N vacancy near the interface of pseudomorphic Al0.25Ga0.75N on GaN(0001), 3.5 Å into the Al0.25Ga0.75N from interface 1, the Ga face, (0001), of GaN against Al0.25Ga0.75N, total charge +2, reaction: H in the N vacancy → the vacancy + H on a nearby anion | HISS (remark: one path at one site in one model; not checked against measurements) | forward barrier 2.53 eV | reverse barrier 1.00 eV | reaction energy (final less initial state) 1.53 eV
La2Si2O7 in the amorphous state, reaction Si-O + HBr → Si-Br + H-O of one molecule with one Si-O bond, at one 1.68 Å bond picked for a low transition state, with the attacked Si bonded to 4 O, and the leaving O to 2 Si and 1 La at angles of 115° and 122° to the bond | r2SCAN+rVV10 (remark: this method missed its lab check on reaction energies; a learned potential made the glass; other bonds change too; the search is unsure in glasses with a metal; the molecule splits at another bond first) | reaction energy (from the free gas and the empty glass, negative if favourable) 0.72 eV